Computed values

crystal; case; theory; remark; log10(net TOF / s⁻¹) at 150 °C, without competing reactions; log10(net TOF / s⁻¹) at 250 °C, without competing reactions; log10(net TOF / s⁻¹) at 350 °C, without competing reactions; log10(net TOF / s⁻¹) at 450 °C, without competing reactions
amorphous HfO2 surface bearing 6.7 OH groups per nm²; reaction O-H* + Si3H8 → O-SiH(SiH3)2* + H2, 1.19 nm² cell, gas at 10 Pa; transition-state theory on r2SCAN+rVV10; "this method missed its lab check on sticking probabilities; one patch of a glass that a learned potential made"; -4.7; -4.2; -3.8; -3.5
bare TiN(100); "reaction C5H9O2* → C5H9O* + O* at a full inhibitor layer of pivalic acid (bound by tBuCOOH → C5H9O2* + ½ H2; 3.9 per nm²), 1.78 nm² cell"; transition-state theory on optB88-vdW//r2SCAN+rVV10; "r2SCAN+rVV10 missed its lab check on layers' densities and losses; faster ways of decomposing weren't searched; the loss may only thin the layer; the product can fall back, so it assumes a further step that takes 1 s; the products may lie far above their lowest places; with estimated vibrations"; -20.4; -16.5; -13.9; -12.0